{"compound": "SiO2 (amorphous, dried, strained and exposed Si, free OH: 1.4/nm²)", "system": "C atom (in C6H16NSi; bonded to H, N and 2 C; one of 2 alike) of reacted SiH3(NiPr2) (split into C6H16NSi (on O) and H (on Si)), adsorption density 0.69 nm⁻²", "method": "r2SCAN+rVV10", "remark": "one small patch, and a learned potential made the glass; the surface is metastable, as it has a lower form; other products may be lower", "C–H bond length [Å]": 1.09, "C–N bond length [Å]": 1.47, "C-C bond distance [Å]": 1.53, "height z (z = 0 at the top heavy atom of the adsorbate-free surface) [Å]": 2.1}
{"compound": "silicon (100) surface in the 2×1 reconstruction with one hydrogen atom bonded to each dimer atom", "system": "C atom (in C9H24HfN3; bonded to 3 H and N; one of 3 alike) of the adsorbed product of the step Si-H* + Hf(NEtMe)4 → Si-Hf(NEtMe)3* + HNEtMe, adsorption density 0.85 nm⁻²", "method": "r2SCAN+rVV10", "remark": "the product may have lower forms", "C–H bond length [Å]": 1.10, "C–N bond length [Å]": 1.45, "height z (z = 0 at the top heavy atom of the adsorbate-free surface) [Å]": 2.5}